{"compound": "triclinic ordered CuIn0.5Al0.5Se0.5S1.5", "space_group": "P1", "method": "an optimally tuned hybrid with spin-orbit coupling", "calculated E_gap [eV]": 2.18}
{"compound": "rhombohedral HgAsP", "space_group": "R3m", "method": "HSE06", "calculated E_gap [eV]": 0.87}
{"compound": "rhombohedral SnNbP3O12", "space_group": "R3", "system": "without spin polarization", "method": "r2SCANh", "calculated E_gap [eV]": 4.62}
{"compound": "rhombohedral BiPd5As", "space_group": "R-3", "system": "without spin polarization", "method": "r²SCAN", "calculated E_gap [eV]": 0.00}
{"compound": "orthorhombic CuPdC4N4", "space_group": "Cmcm", "method": "HSE06", "calculated E_gap [eV]": 3.92}
{"compound": "tetragonal ScCs3F6", "space_group": "P4/mnc", "method": "r²SCAN", "calculated E_gap [eV]": 7.22}
{"compound": "orthorhombic MgSiSbP", "space_group": "I212121", "method": "DD-r2SCANH with spin-orbit coupling", "calculated E_gap [eV]": 1.37}
{"compound": "RbNdTe4", "space_group": "P4/nbm", "method": "HSE06+D3", "remark": "4f levels left out", "calculated E_gap [eV]": 0.75}
{"compound": "monoclinic VSr2N3", "space_group": "C2/c", "method": "r2SCANh", "calculated E_gap [eV]": 2.52}
{"compound": "stannite CuZn2GaSe4", "space_group": "I-42m", "method": "HSE06", "calculated E_gap [eV]": 1.80}
{"compound": "AgPd2Se3", "space_group": "P-3m1", "method": "HSE06", "calculated E_gap [eV]": 0.17}
{"compound": "orthorhombic Zn2BaSi2O7", "space_group": "Cmcm", "method": "HSE06", "calculated E_gap [eV]": 5.30}
{"compound": "monoclinic InSbSe", "space_group": "Pm", "method": "HSE06", "calculated E_gap [eV]": 1.35}
{"compound": "rhombohedral ordered Bi2Te1.5Se1.5", "space_group": "R3m", "system": "start: r²SCAN", "method": "GW (G0W0@r2SCAN)", "calculated E_gap [eV]": 0.68}
{"compound": "rhombohedral HgCaO2", "space_group": "R-3m", "method": "HSE06", "calculated E_gap [eV]": 3.81}
{"compound": "cubic ordered InAs0.875P0.125", "space_group": "F-43m", "method": "HSE06", "calculated E_gap [eV]": 0.46}